Compound & Space group & Theory & Enthalpy of formation [eV per atom] \\
\hline
Pt$_{4}$Cu$_{3}$Au$_{12}$ & R3 & r2SCAN meta-GGA & -0.01 \\